DFT results

1. Co₂PtNiSi₄ in Pm, -1% (001) biaxial strain: PBEsol volume 12.3 Å^3/atom
2. ReFePdNi5 in P4/mmm: PBEsol volume 11.6 Å^3/atom
3. Si2CGe in P-4m2, -1% biaxial strain in the (001) plane: LDA volume 14.5 Å^3/atom
4. Pb₄ZnSe₅ in I4/mmm: LDA volume 26.5 Å^3/atom